Calculated properties

a parallel-plate capacitor of wurtzite-type Al0.67Sc0.33N(0001) with both Mo(110) plates grounded (8 cation planes thick, ordered alloy with zigzag chains of the rarer cation, bcc Mo strained to fit the film, abrupt single-domain model, with 2/3 N added for each outermost cation at its top interface, polarized away from the top interface, planes counted from the interface that the polarization points away from) was studied in r2SCAN+rVV10 (remark: not checked against measurements; an electrode reconstructed), where its layer-resolved density of states at E_F for cation layer 7 equals 0.010 per eV per cation and its layer-resolved density of states at E_F for cation layer 8 equals 0.047 per eV per cation.